Computed values

Task: estimate the LDA result for LaZnSi in P-6m2, No. 187.
Answer: density of electronic states g(E) within roughly 0.2 eV on either side of the Fermi level 0.866 states/eV per atom, average electron speed at the Fermi level 3.074 10⁵ m/s, G<sub>H</sub> 63.86 GPa, Young's modulus (Voigt–Reuss–Hill average) 153.4 GPa, C<sub>11</sub> 183.8 GPa and C<sub>12</sub> 46.30 GPa

Task: estimate the r²SCAN result for CaAu<sub>5</sub>Si<sub>2</sub> in Immm, No. 71 (+1% uniaxial strain along [010], other dimensions held).
Answer: density of electronic states g(E) within roughly 0.2 eV on either side of the Fermi level 0.296 states/eV per atom, total energy per atom referenced to zero strain 1.281 meV per atom and uniaxial stress (tension positive) 2.108 GPa

Q: What does HSEsol give for IrNi<sub>5</sub> in P-62m, No. 189 (at 8 GPa)?
A: The density of electronic states g(E) within roughly 0.2 eV on either side of the Fermi level is 0.358 states/eV per atom, the electron spin polarization in an energy window around E<sub>F</sub> is -39.11 % and the highest spin moment of any atom is 0.904 Bohr magnetons.

Task: estimate the r²SCAN result for CuTi<sub>2</sub>Te<sub>4</sub> in C2/m, No. 12.
Answer: density of electronic states g(E) within roughly 0.2 eV on either side of the Fermi level 0.724 states/eV per atom, G<sub>H</sub> 27.89 GPa, Young's modulus (Voigt–Reuss–Hill average) 71.53 GPa, Poisson's ratio ν<sub>H</sub> in the Hill approximation 0.282, longitudinal wave speed c<sub>L</sub> in a polycrystal 3.747 km/s and transverse sound velocity v<sub>t</sub> of the polycrystalline aggregate 2.063 km/s

Task: estimate the GGA-PBEsol result for PtCu in Pmmn, No. 59.
Answer: density of electronic states g(E) within roughly 0.2 eV on either side of the Fermi level 0.622 states/eV per atom and average electron speed at the Fermi level 4.460 10⁵ m/s

Task: estimate the HSE06 result for Pd<sub>5</sub>Mn<sub>2</sub>Sb in I4/mmm, No. 139 (remark: not the ground state).
Answer: density of electronic states g(E) within roughly 0.2 eV on either side of the Fermi level 0.275 states/eV per atom, electron spin polarization in an energy window around E<sub>F</sub> 12.10 % and highest spin moment of any atom 4.351 Bohr magnetons

Task: estimate the LDA result for CrMn<sub>2</sub>Pt in Fm-3m, No. 225 (remark: doubtful).
Answer: density of electronic states g(E) within roughly 0.2 eV on either side of the Fermi level 1.227 states/eV per atom, average electron speed at the Fermi level 2.076 10⁵ m/s, electron spin polarization in an energy window around E<sub>F</sub> -5.29 % and highest spin moment of any atom 2.663 Bohr magnetons

Q: What does rSCAN give for ZnSe2 in Fm-3m?
A: The density of electronic states g(E) within roughly 0.2 eV on either side of the Fermi level is 0.560 states/eV per atom and the average electron speed at the Fermi level is 9.282 10⁵ m/s.

Task: estimate the HISS result for Cr<sub>4</sub>Cd<sub>2</sub>CAs in P-3m1, No. 164 (remark: not the ground state; doubtful).
Answer: density of electronic states g(E) within roughly 0.2 eV on either side of the Fermi level 0.471 states/eV per atom

Task: estimate the r²SCAN result for TaCoAg in Cmcm, No. 63 (+0.8% uniaxial strain along [010]).
Answer: density of electronic states g(E) within roughly 0.2 eV on either side of the Fermi level 0.572 states/eV per atom, total energy per atom referenced to zero strain 0.389 meV per atom and uniaxial stress (tension positive) 1.184 GPa

Task: estimate the HSE06 result for Zr<sub>2</sub>NiGeSi in C2/m, No. 12 (+1.2% biaxial strain in the (001) plane).
Answer: density of electronic states g(E) within roughly 0.2 eV on either side of the Fermi level 0.404 states/eV per atom, total energy per atom referenced to zero strain 3.977 meV per atom and average in-plane normal stress (+ tensile, − compressive) 3.239 GPa

Task: estimate the MN15-L result for Ti<sub>2</sub>CoPtSi<sub>2</sub> in R3m, No. 160.
Answer: density of electronic states g(E) within roughly 0.2 eV on either side of the Fermi level 0.555 states/eV per atom